First-principles data

Within r2SCAN meta-GGA, the (30$\bar{3}$2) SnTi$_2$ surface (P$\bar{6}$2m, no. 189) is found to have a surface formation energy of 1.4 J m-2.
Within r2SCAN+rVV10, the (1 0 2) Ga$_2$ZnGeN$_4$ surface (I$\bar{4}$2m, no. 121) is found to have a surface formation energy of 2.3 J m-2.
Within DFT (PBEsol), Ag$_4$Mg$_2$Sr (I4/mmm, no. 139) is found to have an area-averaged γ of the equilibrium crystal shape (ECS) of 0.853 J m-2, a fractional area of the dominant set of symmetry-equivalent faces on the Wulff polyhedron of 43 %, an ECS flatness of 1.04, an elongation of the Wulff shape of 1, an equilibrium crystal shape (ECS) sphericity Ψ of 0.97 and a formation energy of a 5-nanometer particle of -0.108 eV atom⁻¹.
Cs$_2$GeI$_4$ (I4/mmm, no. 139) was studied in r2SCAN+rVV10, where its compression modulus equals 16 GPa.
Y2SiP (Cmcm) was studied in optB86b-vdW, where its V/N equals 22 Å3/atom.
Os$_3$W (P6$_3$/mmc, no. 194) was studied in r2SCAN+rVV10, where its shear modulus of elasticity equals 240 GPa and its E equals 601 GPa.
Ti$_2$C (dititanium carbide) (I4$_1$/amd, no. 141) was studied in r2SCAN meta-GGA, where its D$_{calc}$ equals 4.47 g/cm³, its decomposition energy ΔE$_d$ (compound minus competing phases) equals 56 meV per atom, its cohesive energy per atom equals 6.35 eV atom⁻¹ and its DOS(E$_F$) equals 0.66 per eV per atom.
Within r2SCAN meta-GGA, Al$_2$Ir$_3$Ti (P4/mmm, no. 123) is found to have a V/N of 14 Å3/atom.
Within r2SCAN meta-GGA, NbSmNaKO$_5$ (P4/nmm, no. 129) is found to have a shear modulus of elasticity of 42 GPa and an E of 108 GPa.
Within r2SCAN+rVV10, HgSbAs (P3m1, no. 156) is found to have a shear modulus of elasticity of 16 GPa and an E of 41 GPa.
Within r2SCAN meta-GGA, NdBrF2 (R-3m) is found to have an optical dielectric constant calculated with r2SCAN of 3.22.
Nb on the W site (Nb$_{W}$) in LiLaW$_2$O$_8$ (lithium lanthanum tungstate) (P$\bar{1}$, no. 2) was studied in r2SCAN, against HSE06's band edges, where its donor ionisation energy (E$_C$ − E$_D$) equals 3.52 eV, its deepest defect level measured from the nearest band edge equals 1.53 eV, its acceptor ionization energy equals 1.53 eV, its classical barrier for nonradiative carrier capture equals 0.75 eV and its photon energy at the acceptor emission maximum equals 2.13 eV.
In$_7$PdHg$_{16}$Ag$_8$Se$_{32}$ (P1, no. 1) was studied in r2SCAN+rVV10, where its calculated E$_g$ equals 0.0 eV.
Within r2SCAN+rVV10, the (11$\bar{2}$4) HfMgBr$_6$ surface (P$\bar{3}$1c, no. 163) is found to have a surface formation energy of 0.2 J m-2.
the (11$\bar{2}$0) Pd$_5$Sr surface (P6/mmm, no. 191) was studied in r2SCAN meta-GGA, where its surface formation energy equals 1.4 J m-2.
Within r2SCAN meta-GGA, a H interstitial defect (H$_{i}$) in Pt$_3$Ni$_2$ (P$\bar{1}$, no. 2) is found to have a H binding energy (one added atom) of -0.30 eV, an effective volume of one added hydrogen atom of 2.3 Å³, a ΔM$_{tot}$ of the cell on adding one H atom of -0.66 Bohr magnetons and a total moment difference M$_{tot}$(host) − M$_{tot}$(host + one H atom) of 0.66 Bohr magnetons.